According to r2SCAN on r2SCAN+rVV10 geometries, a Si atom (in a molecule with no bond to the surface; bonded to 3 H and N) of intact adsorbed SiH3(NMe2) on α-cristobalite SiO2(101) with 4.9 single silanols per nm² (coverage 0.61 per nm²) has a ground-state Bader charge of Si of 2.72 e, an atoms-in-molecules (AIM) charge on Si with the core vacancy present and its charge counted of 2.07 e and an extra electrons in the adsorbate's Bader volumes with the core hole relative to the ground state (overestimate of charge transfer) of 0.06.

At the r2SCAN on r2SCAN+rVV10 geometries level, a surface Si atom (bonded to 3 N, and to C of the adsorbate; 0.5 Å above the adsorbate-free surface's top heavy atom; one of 2 alike) beside reacted GaMe3 (split into CH3Ga (on N) and 2 × CH3 (on Si)) on bare β-Si3N4(10-10) (coverage 0.76 per nm²) (remark: other products may be lower) shows a ground-state Bader charge of Si of 3.03 e, an atoms-in-molecules (AIM) charge on Si with the core vacancy present and its charge counted of 2.75 e and a max–min spread in initial-state Si 2p3/2 chemical shifts among like atoms of 0.19 eV.

At the r2SCAN meta-GGA level, S$_{\mathrm{C}}$–Va$_{\mathrm{C}}$ in 4H-SiC (4H phase, +2 charge state, occupying two C sites, one coordinated by 4 Si at 1.89 Å and the other by 4 Si at 1.88–1.90 Å) shows a ⟨q$_{Bader}$⟩ over 2 Si atoms at 3.3 Å from the defect centre of 2.71 e, a ⟨q$_{Bader}$⟩ over 2 C atoms at 3.3 Å from the defect centre of -2.65 e, a net Bader charge of one carbon atom located 4.0 Å from the centre of the defect of -2.71 e and a net Bader charge of one carbon atom located 4.4 Å from the centre of the defect of -2.65 e.

At the r2SCAN on r2SCAN+rVV10 geometries level, a surface Si atom (bonded to 4 Ni and Si, and to F of the adsorbate; 0.1 Å above the adsorbate-free surface's top heavy atom; one of 2 alike) beside reacted SF4 (split into F2S (on Ni) and 2 × F (on Si)) on clean NiSi(010) slab (Miller indices referred to the Pnma cell with b shortest) (adsorbate coverage of 0.89 per nm²) (remark: the thin slab distorts; the surface is metastable, as it has a lower form; other products may be lower) shows a ground-state Bader charge of Si of 1.05 e, an atoms-in-molecules (AIM) charge on Si with the core vacancy present and its charge counted of 0.40 e and a max–min spread in initial-state Si 2p3/2 chemical shifts among like atoms of 0.09 eV.

According to r2SCAN meta-GGA, Si$_{\mathrm{Y}}$–Zr$_{\mathrm{Y}}$ in bixbyite Y$_{2}$O$_{3}$ (charge -2, on the Y site with 6 O at 2.25 to 2.33 Å and the Y site with 6 O at 2.28 Å, atom: Si with 2 O at 1.77 to 1.81 Å, part of the defect) has a ground-state Bader charge of Si of 0.57 e.

At the r2SCAN on r2SCAN+rVV10 geometries level, a surface Si atom (bonded to 3 Ge, and to F of the adsorbate; 0.5 Å below the adsorbate-free surface's top heavy atom) beside reacted SiF4 (split into F3Si (on Ge) and F (on Si)) on pristine Si$_{0.5}$Ge$_{0.5}$(100) with buckled dimers in a p(2×2) arrangement (adsorbate coverage of 0.82 per nm²) (remark: one random arrangement of the alloy; other products may be lower) shows a ground-state Bader charge of Si of 1.12 e and an atoms-in-molecules (AIM) charge on Si with the core vacancy present and its charge counted of 0.43 e.

At the r2SCAN on r2SCAN+rVV10 geometries level, a Si atom (bonded to 3 H, and to O of the surface) of intact adsorbed SiH3Cl on clean (0001)-oriented α-Al$_{2}$O$_{3}$ surface (adsorbate coverage of 0.73 per nm²) (remark: partly dissociated, with a bond stretched by over 18%; at best metastable, as a reacted form is lower; a bond of the surface opens) shows a ground-state Bader charge of Si of 2.75 e, an atoms-in-molecules (AIM) charge on Si with the core vacancy present and its charge counted of 2.12 e and an extra electrons in the adsorbate's Bader volumes with the core hole relative to the ground state (overestimate of charge transfer) of 0.32.

At the r2SCAN on r2SCAN+rVV10 geometries level, a Si atom (in C3H9OSi; bonded to O and 3 C) of reacted SiMe3(OH) (split into C3H9OSi (on Zr) and H (on O)) on bare, unpassivated ($\bar{1}$11) surface of the monoclinic polymorph of ZrO$_{2}$ (adsorbate coverage of 0.75 per nm²) (remark: other products may be lower) shows a ground-state Bader charge of Si of 2.91 e, an atoms-in-molecules (AIM) charge on Si with the core vacancy present and its charge counted of 2.26 e and an extra electrons in the adsorbate's Bader volumes with the core hole relative to the ground state (overestimate of charge transfer) of 0.16.

At the r2SCAN on r2SCAN+rVV10 geometries level, a Si atom (bonded to 2 N and 2 C) of intact adsorbed SiMe2(NMe2)2 on bare MgO(100) (coverage 0.71 per nm²) shows a ground-state Bader charge of Si of 2.92 e, an atoms-in-molecules (AIM) charge on Si with the core vacancy present and its charge counted of 2.33 e and an extra electrons in the adsorbate's Bader volumes with the core hole relative to the ground state (overestimate of charge transfer) of 0.10.

According to r2SCAN on r2SCAN+rVV10 geometries, a Si atom (bonded to 4 Br, and to O of the surface) of intact adsorbed SiBr4 on Ru(0001)-(2×2) with 0.25 ML of O in hcp sites (adsorbate coverage of 0.99 per nm²) (remark: at best metastable, as a reacted form is lower) has a ground-state Bader charge of Si of 2.49 e, an atoms-in-molecules (AIM) charge on Si with the core vacancy present and its charge counted of 1.47 e and an extra electrons in the adsorbate's Bader volumes with the core hole relative to the ground state (overestimate of charge transfer) of 1.07.

At the r2SCAN on r2SCAN+rVV10 geometries level, a Si atom (bonded to 2 H and 2 I) of intact adsorbed SiH2I2 on bare, unpassivated (10$\bar{1}$0) GaN (adsorbate coverage of 1.01 per nm²) (remark: at best metastable, as a reacted form is lower) shows a ground-state Bader charge of Si of 2.31 e.